Computed values

Within DFT-r2SCAN, the (110) surface of Na5Cl4Br in C2/m (15.1 Å film) is found to have an ionization potential of 6.62 eV.

the Nb4B2SnS (11-20) surface in P-6m2, No. 187 (film thickness 8.2 Å) was studied in DFT-r2SCAN, where its vacuum work function equals 3.98 eV.

Within MACE-MPA-0 (machine-learned potential), silver replacing indium (Ag_In) (6-fold site) in intermetallic Sr2In in P31m, No. 157 (1-in-9 replacement) (remark: doubtful: it relaxed to a cell whose proportions differ from the given one's by over 8%) is found to have a substitution energy of 0.32 eV.

Neutral interstitial yttrium (Y_i) in intermetallic Y2PdAg in P4/mmm, No. 123 (cell size N_atoms = 32) was studied in TASK, where its density of electronic states g(E) within roughly 0.4 eV on either side of the Fermi level equals 0.581 states/eV per atom.

In6PSb5 in C2/m, No. 12 was studied in SG4 (remark: doubtful: it includes the strain energy of another functional's geometry), where its E_form equals 0.03 eV per atom.

Within HISS, YPo in Fm-3m (remark: doubtful: the k-mesh, or the interpolation on it, may be too coarse) is found to have a density of electronic states g(E) within roughly 0.4 eV on either side of the Fermi level of 0.657 states/eV per atom.

Within DFT (LDA), the (001) face of magnesium hafnium antimonide MgHfSb in P4/nmm, No. 129 (film thickness 14.7 Å) (remark: doubtful: it includes the strain energy of another functional's geometry) is found to have a surface formation energy of 0.70 J m⁻².

Within PET-OMat-S (machine-learned potential), perovskite FeSrO3 is found to have a polycrystalline P-wave velocity of 6.711 km/s, a transverse sound velocity v_t of the polycrystalline aggregate of 3.982 km/s and a Debye characteristic temperature from elastic data of 575.2 K.

intermetallic CaMgLa2 in P4/mmm, No. 123 was studied in DFT-r2SCAN, where its density of electronic states g(E) within roughly 0.4 eV on either side of the Fermi level equals 1.131 states/eV per atom.

Ni substituting for Al in chalcopyrite CuAlSe2 in I-42d (1 in 10) was studied in SOGGA (remark: doubtful: the moment doesn't fit the electron count, so bands are partly filled on this k-mesh), where its cell spin magnetic moment equals 2.221 Bohr magnetons and its maximum site-projected spin moment equals 0.977 Bohr magnetons.

Tin replacing aluminum (Sn_Al) in intermetallic Sc9ZrAl2 in P4/mmm, No. 123 (1-in-4 replacement) was studied in DFT-r2SCAN, where its density of electronic states g(E) within roughly 0.4 eV on either side of the Fermi level equals 1.277 states/eV per atom.

Within HLE17, a neutral La-on-Cu antisite in LaCuO3 in R-3c (40-atom cell) is found to have a density of electronic states g(E) within roughly 0.4 eV on either side of the Fermi level of 0.241 states/eV per atom.

Zr2CoNiGe2 in P-4m2 was studied in SevenNet-0 (machine-learned potential), where its alloy formation enthalpy from the P4/nmm parent compounds ZrCoGe and ZrNiGe equals 5.975 meV atom⁻¹.

Within OFR2, antifluorite Mg2Ge in Fm-3m is found to have a volume of 21.0 Å³/atom.

Within PET-OMat-S+D3(BJ) (machine-learned potential), KRbGe2H6 in Pm, No. 6 is found to have a modulus of rigidity (Hill average) of 8.35 GPa, a polycrystalline Young's modulus (Hill) of 20.67 GPa, a maximum zone-centre vibrational frequency of the computational cell of 1718 cm⁻¹, an alloy formation enthalpy from the P21/m parent compounds KGeH3 and RbGeH3 of 2.078 meV atom⁻¹, a Poisson's ratio from the Hill-averaged bulk and shear moduli of 0.237 and a polycrystalline P-wave velocity of 3.017 km/s.

Li substituting for Ag (site 2 of 4) in Ag5Al3 in I4mm (20% Li) was studied in DFT (LDA), where its density of electronic states g(E) within roughly 0.4 eV on either side of the Fermi level equals 0.261 states/eV per atom.

Within PET-OMAD-S (machine-learned potential), a neutral Mo vacancy in TiMoB4 in P6/mmm (24-atom cell, from the pure elements) is found to have an energy of formation of 1.39 eV.

The (11-20) surface of Cd2Zn2S3Te in R3m (10.1 Å film) was studied in N12-SX, where its ionization potential equals 5.62 eV.

Within DFT-HSE06, the (001) surface of Sn3TeSe3 in P21/m (11.6 Å film) (remark: doubtful) is found to have a density of electronic states g(E) within roughly 0.2 eV on either side of the Fermi level of 0.382 states/eV per atom.

Within DFT-r2SCAN, Cr2AgS4 in C2/m is found to have a minimum distance between any two atoms of 2.357 Å.

A slab cut parallel to the (001) plane of rubidium sodium cadmium oxide RbNaCdO2 (film thickness ~7 Å, plane indexed on the ordered lattice, Cs replacing the outermost Rb atoms) was studied in DFT-r2SCAN, where its EA equals 1.81 eV.

Within mBEEF, the (11-20) surface of CaAuP in P63/mmc (8.5 Å film) (remark: doubtful: it includes the strain energy of another functional's geometry) is found to have a surface formation energy of 0.84 J m⁻².

Within TASK, ScAl2N3 in I-4m2 is found to have a calculated widest band gap in the vicinity of the Fermi level of 3.527 eV and a calculated occupied-unoccupied gap of 3.527 eV.

Within OFR2, a neutral Ga-on-Zr antisite in ZrNi4Ga in F-43m (24-atom cell) is found to have a density of electronic states g(E) within roughly 0.4 eV on either side of the Fermi level of 0.752 states/eV per atom.